Task: estimate the HSE06 result for a neutral oxygen vacancy defect (next to 1 Sn and 2 Zn) in Sn2ZnO3 (Pmn2_1, no. 31) (pure-element reservoirs, 24-atom supercell) (remark: doubtful: it includes the strain energy of another functional's geometry).
Answer: formation energy E_f 3.79 eV